Within r²SCAN on HSE06 geometries, zinc substituting for aluminum paired with oxygen substituting for nitrogen in AlN (charge +1, spin 1/2, about Cs symmetry, nucleus: N with 3 Al at 1.91 Å and 1 Zn at 2.13 Å, with the most spin) (remark: in a test radical the isotropic part was over 25% off the all-electron value) is found to have a ¹⁴N Fermi contact hyperfine constant of 24.0 MHz and a dipolar hyperfine coupling T of ¹⁴N (A∥ = A_iso + 2T) of 20.4 MHz.
Hydrogen in an interstitial position paired with hydrogen in an interstitial position in cubic BN (charge +1, spin 1/2, about C3v symmetry, nucleus: N with 1 H at 0.98 Å and 3 B at 1.54 Å, 3.71 Å from the atom with the most spin) was studied in r²SCAN on HSE06 geometries (remark: this charge is never the stable one; in a test radical the isotropic part was over 25% off the all-electron value), where its ¹⁴N Fermi contact hyperfine constant equals 6.85 MHz and its dipolar hyperfine coupling T of ¹⁴N (A∥ = A_iso + 2T) equals 1.41 MHz.
Magnesium substituting for gallium paired with cadmium substituting for gallium in GaN (charge -1, spin 1/2, about Cs symmetry, nucleus: N with 3 Ga at 1.90 to 1.93 Å and 1 Cd at 2.15 Å, 3.49 Å from the atom with the most spin, mean of 2 alike) was studied in PBEsol on HSE06 geometries, where its ¹⁴N Fermi contact hyperfine constant equals 1.98 MHz, its dipolar hyperfine coupling T of ¹⁴N (A∥ = A_iso + 2T) equals 3.53 MHz, its ¹⁴N nuclear quadrupole coupling constant equals -0.61 MHz and its integrated spin magnetization in the atom's Voronoi volume equals 0.070 electrons.